| compound | symmetry | case | experiment | method | K_0 [GPa] |
|---|---|---|---|---|---|
| Mg2ZrS2O2 | Cm, #8 | - | - | MACE-MPA-0 (machine-learned potential) | 69 |
| AuGeP | R3m, #160 | - | - | PET-OMAD-S (machine-learned potential) | 72 |
| ordered Zn0.25Hg0.75S0.75Te0.25 | Pmn2_1, #31 | - | - | PBEsol | 57 |
| In4BSb5 | Imm2 | - | - | PBEsol | 48 |
| MgYGaGe2 | P3m1, #156 | - | - | PBEsol | 68 |
| SrMg5Sb4 | P-3m1, #164 | - | - | r2SCAN | 44 |
| SrAl2Sb2 | R-3m | - | - | PBEsol | 46 |
| Mo2PtAu | Cmmm, #65 | - | - | MACE-MPA-0 (machine-learned potential) | 271 |
| Li3Hg2In3Te8 | P-4, #81 | - | - | SevenNet-l3i5 (machine-learned potential) | 26 |
| W3VC2N2 | R-3m | - | - | PBEsol | 371 |
| YAlO3 | Pmc21 | - | YAlO3 (Pnma): bulk modulus = 192 GPa | PBEsol | 139 |
| MgZn4Se5 | R3m | - | - | PET-OMAD-S+D3(BJ) (machine-learned potential) | 63 |
| LaRu2Sb2 | I4/mmm, #139 | - | - | PBEsol | 122 |
| ZrTiPd | Cmcm | - | - | HSE06 | 138 |
| CsZnSbBrCl5 | P1, #1 | - | - | PBEsol | 15 |
| ordered Cs0.75Rb0.25NaSe0.5Te0.5 | I4mm, #107 | - | - | PET-MAD-S 1.6 (machine-learned potential) | 18 |
| ordered Sc0.625Ga0.375N | Pmmm, #47 | - | - | PBEsol | 208 |
| ordered Mg0.4Hg0.2Zn0.4Se | R3m, #160 | - | - | PET-OMat-S (machine-learned potential) | 48 |
| ordered SrPdSb0.25As0.75 | Imm2, #44 | - | - | PBEsol | 69 |
| LiScTe2 | P-3m1, #164 | - | - | PBEsol | 39 |
| La2Ni2Al | Immm | - | - | PBEsol | 80 |
| ordered GaAs0.8Sb0.2 | I-4m2, #119 | - | - | r2SCAN | 68 |
| MgZrPdGa | F-43m, #216 | - | - | PBEsol | 114 |
| ZrNi4Ga | F-43m, #216 | - | - | PET-OMat-S (machine-learned potential) | 162 |
| ordered LiMgAs0.5P0.5 | P-4m2, #115 | m/n superlattice, m = 1, n = 1 | - | PBEsol | 53 |
| SrGeSO6 | P312, #149 | - | - | SevenNet-l3i5 (machine-learned potential) | 115 |
| MgHfIrAl | F-43m | - | - | HSE06 | 161 |
| AgFeSb | P4/nmm | - | - | PET-OMat-S (machine-learned potential) | 77 |
| ordered ZnS0.5Se0.25Te0.25 | R3m, #160 | - | - | PBEsol | 65 |
| CaAl2Si2O8 | P-3, #147 | - | CaAl2Si2O8 (anorthite, P-1): bulk modulus = 80 GPa (single crystal, high-pressure X-ray diffraction) | PET-OMAD-S (machine-learned potential) | 99 |
| KAlSe2 | R-3m, #166 | - | - | BEEF-vdW | 43 |
| CaMgAsI | R-3m, #166 | - | - | rVV10 | 28 |